Calculated properties

r2SCAN meta-GGA run on Y7Pt2Se2 (Imm2), (010) surface, 7.5 Å film finished: DOS within ~0.2 eV of EF = 1.113 states/eV per atom
r2SCAN meta-GGA run on HfTi2VO8, (001) surface slab, ~10 Å thick, indexed on the ordered crystal's axes, outermost O replaced by Se finished: DOS within ~0.2 eV of EF = 0.224 states/eV per atom, near-EF spin polarization = 77.59 %, maximum atom-resolved spin moment = 1.633 μ_B
HSE06+D3(BJ) run on TiSn2TaS8 (P2/m), sheet, 3 layers finished: DOS within ~0.2 eV of EF = 0.124 states/eV per atom
WC run on CaNi2Ga2 (P4/nmm) finished: DOS within ~0.2 eV of EF = 0.617 states/eV per atom
DFT (PBEsol) run on AgInBi(110) (F-43m), d_slab = 7.2 Å (remark: doubtful) finished: DOS within ~0.2 eV of EF = 0.509 states/eV per atom
r2SCAN meta-GGA run on CaZn2AlSi(100) (I-4m2), d_slab = 6.0 Å finished: DOS within ~0.2 eV of EF = 0.445 states/eV per atom
DFT (PBEsol) run on Co5Pt4Ni4(110) (I4/m), d_slab = 13.0 Å finished: DOS within ~0.2 eV of EF = 1.221 states/eV per atom, near-EF spin polarization = -65.85 %, maximum atom-resolved spin moment = 1.877 μ_B
HSE06 hybrid DFT run on Au2InSn(100) (Pmmn), d_slab = 6.4 Å (remark: doubtful) finished: DOS within ~0.2 eV of EF = 0.399 states/eV per atom
mTASK run on Ca3Pt4Ga2 (C2/m) (remark: doubtful) finished: DOS within ~0.2 eV of EF = 0.383 states/eV per atom
r2SCAN meta-GGA run on SrAg2Zn2(100) (P4/nmm), d_slab = 4.5 Å (remark: doubtful) finished: DOS within ~0.2 eV of EF = 0.411 states/eV per atom
r2SCAN meta-GGA run on Ir3Rh(100) (I4/mmm), d_slab = 3.8 Å finished: DOS within ~0.2 eV of EF = 1.860 states/eV per atom
HSE06 hybrid DFT run on CaCuIn(10-10) (P-62m), d_slab = 19.1 Å (remark: doubtful) finished: DOS within ~0.2 eV of EF = 0.436 states/eV per atom